r2SCAN+U gives BaFe2Nb2(PO4)6 [P2_1/c] an n-type DOS effective mass of 21 m0, an effective DOS N_c (T = 300 K) of 2.5e+21 per cm³, an energy offset of the next same-spin conduction band of 0.01 eV, a m_h of 7.8 m0, a hole density-of-states effective mass of 6.7 m0 and an effective DOS N_v (T = 300 K) of 4.3e+20 per cm³.
r²SCAN predicts that MnCoPt2 [P4/mmm] has an elastic stiffness C11 of 262 GPa, an elastic stiffness C12 of 151 GPa, an elastic stiffness C13 of 155 GPa, an elastic stiffness C33 of 282 GPa, an elastic stiffness C44 of 114 GPa and an elastic stiffness C66 of 136 GPa.
r2SCAN shifted to the HSE06 gap gives AcRhF7 [P2_1] a refractive index at 589 nm nearly normal to the ab plane of 1.63, a principal refractive index at 589 nm (15° from b) of 1.70 and a refractive index n at 15° from [100] (λ = 589 nm) of 1.71.
r2SCAN+U gives Cr3Am(BO3)4 [C2] a m_e* of 45.00 m0.
r2SCAN+rVV10 predicts that C3H8CaNO7P [P21] has an elastic stiffness C11 of 65.4 GPa, an elastic stiffness C12 of 18.9 GPa, an elastic stiffness C13 of 25.6 GPa, an elastic stiffness C22 of 54.8 GPa, an elastic stiffness C23 of 21.1 GPa and an elastic stiffness C33 of 101 GPa.
r²SCAN gives Ta3Nb [P4/mmm] a V/N of 18.1 Å3/atom.
r²SCAN predicts that Sc2ZrAs [Cmcm] has a Drude plasma energy ħΩ_p of 2.56 eV, a root-mean-square Fermi velocity of 2.33 ×10⁵ m/s, a ρλ of 18.8 ×10⁻¹⁶ Ω m², a minimum plasma energy ħω_p of 2.11 eV, a maximum plasma frequency of 2.85 eV and a resistivity scaling figure of merit ρλ for the best axis of 15.0 ×10⁻¹⁶ Ω m².
r²SCAN predicts that TiNi9Sb2 [P4/mmm] has a Drude plasma energy ħΩ_p of 2.65 eV, a root-mean-square Fermi velocity of 2.11 ×10⁵ m/s, a ρλ of 16.2 ×10⁻¹⁶ Ω m², a minimum plasma energy ħω_p of 1.68 eV, a maximum plasma frequency of 3.02 eV and a resistivity scaling figure of merit ρλ for the best axis of 12.8 ×10⁻¹⁶ Ω m².